First-principles data

Within r2SCAN+rVV10 with HSE06 band edges, a film of Mg2SiO4(101) [Pnma] on PtS2(0001) [P-3m1] is found to have a valence-band edge of Mg2SiO4 above that of PtS2 of -0.73 eV and a conduction-band edge of Mg2SiO4 above that of PtS2 of 4.85 eV.